{"compound": "HfTa5C5", "space_group": "C2/m", "method": "r2SCAN", "shear modulus G [GPa]": 184, "modulus of elasticity [GPa]": 455, "Poisson ratio (ν)": 0.24, "crystallographic density D_x [g/cm^3]": 14.2, "bulk modulus of elasticity [GPa]": 290, "universal elastic anisotropy index": 0.21}
{"compound": "neptunium iridium silicide NpIr2Si2", "space_group": "#129", "method": "r2SCAN", "ħω_p [eV]": 3.22, "Fermi-surface rms average of v_F [×10⁵ m/s]": 3.66, "ρλ [×10⁻¹⁶ Ω m²]": 18.5, "smallest intraband plasma frequency [eV]": 2.10, "maximum Drude plasma frequency [eV]": 3.66, "resistivity scaling figure of merit ρλ for the best axis [×10⁻¹⁶ Ω m²]": 14.8}
{"compound": "rubidium manganese hydride Rb3MnH8", "space_group": "#186", "method": "r2SCAN", "mean local plus induced spin moment per Mn atom [μ_B]": 2}
{"compound": "ordered ZnSiSb0.5As1.5", "space_group": "#5", "method": "r2SCAN", "average Bader volume per Zn atom [Å^3]": 16.4, "average Bader volume per Si atom [Å^3]": 15.9, "average Bader volume per Sb atom [Å^3]": 32.6, "average Bader volume per As atom [Å^3]": 28.6}